We ran PBEsol on Ag2In2TeSe3 in C2 and found that its bulk modulus is 51 GPa.
We ran PBEsol on MgCdZnMoO6 in R3 and found that its bulk modulus is 134 GPa.
We ran PET-OMAD-S (machine-learned potential) on Ag2GaAlO4 in Pmma and found that its bulk modulus is 155 GPa.
When MgPb2SnSe3S in Pm is calculated with PBEsol, the bulk modulus is 51 GPa.
We ran MACE-MPA-0 (machine-learned potential) on BGaAlP3 in P3m1 and found that its bulk modulus is 92 GPa.
When TaSn3S5Te2Se in Pm is calculated with rVV10, the bulk modulus is 29 GPa.
We ran PBEsol on Pd2InAl in Fm-3m and found that its bulk modulus is 154 GPa.
We ran HSE06 on LuOs2Al2B in P4/mmm and found that its bulk modulus is 176 GPa.
When SrCuBiSe3 in P21/m is calculated with PBEsol, the bulk modulus is 46 GPa.
When LaBiO2S in P3m1 is calculated with PBEsol, the bulk modulus is 107 GPa.
When MoW5Ru2C2N2 in C2 is calculated with PBEsol, the bulk modulus is 331 GPa.
We ran r²SCAN on Ga2Al2N3P in Cmm2 and found that its bulk modulus is 158 GPa.